Computed values

Compound  Symmetry  System  Functional  Remark  Result
Y-Sc-Ag compound YScAg$_{2}$  #123  on the lattice of YScCu2  DFT-r2SCAN  -  resistivity times mean free path, ρλ (in the basal plane) 10.24 10⁻¹⁶ Ω m²; resistivity times mean free path, ρλ (along c) 12.88 10⁻¹⁶ Ω m²
LaRu2Si2N  I4/mmm  -  DFT-PBEsol  -  resistivity times mean free path, ρλ (in the basal plane) 27.26 10⁻¹⁶ Ω m²; resistivity times mean free path, ρλ (along c) 32.90 10⁻¹⁶ Ω m²; Poisson's ratio (Hill average) 0.341; longitudinal speed of sound in a polycrystal 6.118 km/s; transverse speed of sound in a polycrystal 3.003 km/s; elastic Debye temperature 400.2 K
PdAu2Zn  P4mm  -  DFT-r2SCAN  -  resistivity times mean free path, ρλ (in the basal plane) 10.42 10⁻¹⁶ Ω m²; resistivity times mean free path, ρλ (along c) 9.996 10⁻¹⁶ Ω m²
Nb-Ru compound NbRu$_{3}$  #139  -  DFT-r2SCAN  -  resistivity times mean free path, ρλ (in the basal plane) 5.843 10⁻¹⁶ Ω m²; resistivity times mean free path, ρλ (along c) 5.404 10⁻¹⁶ Ω m²
Ti-Ir-In compound TiIr$_{2}$In  #123  -  DFT-r2SCAN  -  resistivity times mean free path, ρλ (in the basal plane) 58.34 10⁻¹⁶ Ω m²; resistivity times mean free path, ρλ (along c) 6.040 10⁻¹⁶ Ω m²
La-Rh-Al compound LaRh$_{3}$Al$_{2}$  #191  -  DFT-PBEsol  -  resistivity times mean free path, ρλ (in the basal plane) 21.45 10⁻¹⁶ Ω m²; resistivity times mean free path, ρλ (along c) 5.483 10⁻¹⁶ Ω m²; Poisson's ratio (Hill average) 0.279; longitudinal speed of sound in a polycrystal 5.582 km/s; transverse speed of sound in a polycrystal 3.090 km/s; elastic Debye temperature 397.7 K
WC-type osmium monoboride  -  -  DFT-r2SCAN  -  resistivity times mean free path, ρλ (in the basal plane) 8.638 10⁻¹⁶ Ω m²; resistivity times mean free path, ρλ (along c) 16.09 10⁻¹⁶ Ω m²
Sr-Sc-La-Ir compound Sr$_{2}$ScLaIr  #123  -  DFT-PBEsol  -  resistivity times mean free path, ρλ (in the basal plane) 31.64 10⁻¹⁶ Ω m²; resistivity times mean free path, ρλ (along c) 29.87 10⁻¹⁶ Ω m²; Poisson's ratio (Hill average) 0.305; longitudinal speed of sound in a polycrystal 3.487 km/s; transverse speed of sound in a polycrystal 1.845 km/s; elastic Debye temperature 185.1 K
rock-salt titanium(III) nitride  #225  +1% biaxial strain in the (001) plane  DFT (LDA)  -  resistivity times mean free path, ρλ (in the basal plane) 6.015 10⁻¹⁶ Ω m²; resistivity times mean free path, ρλ (along c) 5.858 10⁻¹⁶ Ω m²; energy relative to the unstrained cell 4.115 meV/atom; mean in-plane stress, positive in tension 7.357 GPa
Y-Pd-Cu compound Y$_{3}$PdCu$_{2}$  #123  -  DFT-PBEsol  -  resistivity times mean free path, ρλ (in the basal plane) 9.921 10⁻¹⁶ Ω m²; resistivity times mean free path, ρλ (along c) 14.12 10⁻¹⁶ Ω m²; Poisson's ratio (Hill average) 0.315; longitudinal speed of sound in a polycrystal 4.401 km/s; transverse speed of sound in a polycrystal 2.287 km/s; elastic Debye temperature 279.1 K
Cd-Ag compound CdAg  #141  on the lattice of AuAg  DFT-PBEsol  -  resistivity times mean free path, ρλ (in the basal plane) 8.296 10⁻¹⁶ Ω m²; resistivity times mean free path, ρλ (along c) 7.912 10⁻¹⁶ Ω m²
Pt-Cd-Ag compound PtCdAg$_{2}$  #187  -  SOGGA  -  resistivity times mean free path, ρλ (in the basal plane) 8.258 10⁻¹⁶ Ω m²; resistivity times mean free path, ρλ (along c) 16.68 10⁻¹⁶ Ω m²
Ta-Al compound TaAl  #141  -  DFT-PBEsol  -  resistivity times mean free path, ρλ (in the basal plane) 14.70 10⁻¹⁶ Ω m²; resistivity times mean free path, ρλ (along c) 7.040 10⁻¹⁶ Ω m²
ordered Sr$_{1.5}$Ca$_{0.5}$Ga  #123  -  DFT-PBEsol  -  resistivity times mean free path, ρλ (in the basal plane) 18.54 10⁻¹⁶ Ω m²; resistivity times mean free path, ρλ (along c) 29.89 10⁻¹⁶ Ω m²; Poisson's ratio (Hill average) 0.215; longitudinal speed of sound in a polycrystal 3.515 km/s; transverse speed of sound in a polycrystal 2.117 km/s; elastic Debye temperature 215.7 K
Mg-Ga-Sn compound Mg$_{2}$GaSn  #139  -  DFT-r2SCAN  -  resistivity times mean free path, ρλ (in the basal plane) 7.039 10⁻¹⁶ Ω m²; resistivity times mean free path, ρλ (along c) 9.775 10⁻¹⁶ Ω m²
SSbV$_{2}$  #160  -  DFT-r2SCAN  -  resistivity times mean free path, ρλ (in the basal plane) 8.187 10⁻¹⁶ Ω m²; resistivity times mean free path, ρλ (along c) 19.00 10⁻¹⁶ Ω m²
LaScNi2Sn2  P-3m1  -  DFT-PBEsol  -  resistivity times mean free path, ρλ (in the basal plane) 18.30 10⁻¹⁶ Ω m²; resistivity times mean free path, ρλ (along c) 20.36 10⁻¹⁶ Ω m²; Poisson's ratio (Hill average) 0.284; longitudinal speed of sound in a polycrystal 4.667 km/s; transverse speed of sound in a polycrystal 2.561 km/s; elastic Debye temperature 311.6 K
W-Ru-Ir compound WRuIr$_{2}$  #123  on the lattice of WRuNi2  DFT-PBEsol  -  resistivity times mean free path, ρλ (in the basal plane) 9.286 10⁻¹⁶ Ω m²; resistivity times mean free path, ρλ (along c) 8.262 10⁻¹⁶ Ω m²
V-Rh-Pd compound VRh$_{2}$Pd  #123  -  DFT-PBEsol  -  resistivity times mean free path, ρλ (in the basal plane) 8.130 10⁻¹⁶ Ω m²; resistivity times mean free path, ρλ (along c) 9.155 10⁻¹⁶ Ω m²; Poisson's ratio (Hill average) 0.277; longitudinal speed of sound in a polycrystal 6.342 km/s; transverse speed of sound in a polycrystal 3.523 km/s; elastic Debye temperature 490.8 K
SrLaPd$_{2}$As$_{2}$ (strontium lanthanum palladium arsenide)  #164  -  DFT-PBEsol  -  resistivity times mean free path, ρλ (in the basal plane) 17.81 10⁻¹⁶ Ω m²; resistivity times mean free path, ρλ (along c) 912.9 10⁻¹⁶ Ω m²; Poisson's ratio (Hill average) 0.319; longitudinal speed of sound in a polycrystal 4.228 km/s; transverse speed of sound in a polycrystal 2.179 km/s; elastic Debye temperature 257.9 K
V-Ni-Ga compound VNiGa  #107  -  DFT-r2SCAN  -  resistivity times mean free path, ρλ (in the basal plane) 10.96 10⁻¹⁶ Ω m²; resistivity times mean free path, ρλ (along c) 14.66 10⁻¹⁶ Ω m²
Sr-Pt-Zn compound SrPtZn$_{2}$  #160  -  DFT-PBEsol  -  resistivity times mean free path, ρλ (in the basal plane) 10.95 10⁻¹⁶ Ω m²; Poisson's ratio (Hill average) 0.327; longitudinal speed of sound in a polycrystal 3.496 km/s; transverse speed of sound in a polycrystal 1.773 km/s; elastic Debye temperature 211.3 K
Pd-Ag compound PdAg  #187  -  BEEF-vdW  -  resistivity times mean free path, ρλ (in the basal plane) 8.642 10⁻¹⁶ Ω m²; resistivity times mean free path, ρλ (along c) 13.88 10⁻¹⁶ Ω m²; energy relative to the CuPt type structure 8.07 meV/atom
SrNiSi$_{2}$ (strontium nickel silicide)  #160  -  DFT-r2SCAN  -  resistivity times mean free path, ρλ (in the basal plane) 19.91 10⁻¹⁶ Ω m²; resistivity times mean free path, ρλ (along c) 59.28 10⁻¹⁶ Ω m²
Ba$_{2}$PdCuSb$_{2}$ (barium palladium copper antimonide)  #187  -  DFT-PBEsol  -  resistivity times mean free path, ρλ (in the basal plane) 23.09 10⁻¹⁶ Ω m²; resistivity times mean free path, ρλ (along c) 4684 10⁻¹⁶ Ω m²; Poisson's ratio (Hill average) 0.283; longitudinal speed of sound in a polycrystal 3.702 km/s; transverse speed of sound in a polycrystal 2.038 km/s; elastic Debye temperature 221.1 K
ordered CuS$_{0.5}$Te$_{0.5}$  #115  -  DFT-r2SCAN  -  resistivity times mean free path, ρλ (in the basal plane) 10.89 10⁻¹⁶ Ω m²; resistivity times mean free path, ρλ (along c) 25.09 10⁻¹⁶ Ω m²
Zr-Ag-Cu compound ZrAgCu  #187  -  DFT-r2SCAN  -  resistivity times mean free path, ρλ (in the basal plane) 12.11 10⁻¹⁶ Ω m²; resistivity times mean free path, ρλ (along c) 8.723 10⁻¹⁶ Ω m²
Ta-V-Nb compound Ta$_{2}$V$_{3}$Nb  #166  -  DFT-PBEsol  -  resistivity times mean free path, ρλ (in the basal plane) 12.06 10⁻¹⁶ Ω m²; resistivity times mean free path, ρλ (along c) 9.082 10⁻¹⁶ Ω m²; Poisson's ratio (Hill average) 0.373; longitudinal speed of sound in a polycrystal 5.097 km/s; transverse speed of sound in a polycrystal 2.297 km/s; elastic Debye temperature 309.5 K
Pd2PtAl3  P4/mmm  -  DFT-PBEsol  -  resistivity times mean free path, ρλ (in the basal plane) 8.636 10⁻¹⁶ Ω m²; resistivity times mean free path, ρλ (along c) 10.58 10⁻¹⁶ Ω m²; Poisson's ratio (Hill average) 0.366
Sc-Au-Zn compound ScAuZn$_{2}$  #139  on the lattice of ScIrZn2  DFT-r2SCAN  -  resistivity times mean free path, ρλ (in the basal plane) 15.21 10⁻¹⁶ Ω m²; resistivity times mean free path, ρλ (along c) 11.73 10⁻¹⁶ Ω m²
Ba-Y compound BaY$_{3}$  #123  -  DFT-PBEsol  -  resistivity times mean free path, ρλ (in the basal plane) 10.47 10⁻¹⁶ Ω m²; resistivity times mean free path, ρλ (along c) 24.66 10⁻¹⁶ Ω m²
Y-Li-Sn compound Y$_{2}$LiSn  #123  -  GAM  doubtful: it relaxed to a cell whose proportions differ from the given one's by over 8%  resistivity times mean free path, ρλ (in the basal plane) 16.06 10⁻¹⁶ Ω m²; resistivity times mean free path, ρλ (along c) 17.34 10⁻¹⁶ Ω m²